First-principles data

Crystal & System & Theory & Remark & Electronic reaction energy [eV] & Reaction free energy with each gas at 1 bar (200 °C) [eV] & Reaction free energy with each gas at 1 bar (300 °C) [eV] & Reaction free energy with each gas at 1 bar (400 °C) [eV] \\
\hline
reaction Ru(Me-amd)2(CO)2(g) + 1/8 chd(g) → Ru(s) + 2 CH3NC(CH3)NCH2(g) + 2 CO(g) + 3/4 CH4(g) & Me-amd: N,N'-dimethylacetamidinate, chd: 1,3-cyclohexadiene & RPBE//rev-vdW-DF2 & this method missed its lab check, putting depositions too far uphill & 2.85 & -0.06 & -0.60 & -1.13 \\
reaction 4/3 AlH3(N(CH3)3)(g) + MoBr4(g) → Mo(s) + 4/3 AlBr3(g) + 4/3 N(CH3)3(g) + 2 H2(g) & - & r2SCAN+rVV10//rev-vdW-DF2 & this method missed its lab check, putting depositions too far uphill & -2.90 & -4.26 & -4.53 & -4.79 \\
the reaction 1/2 [RhCl(PF3)2]2(g) + 1/4 N2H4(g) → Rh(s) + 2 PF3(g) + 1/4 N2(g) + HCl(g) & - & r2SCAN+rVV10//rev-vdW-DF2 & this method missed its lab check, putting depositions too far uphill & 1.61 & -0.49 & -0.87 & -1.24 \\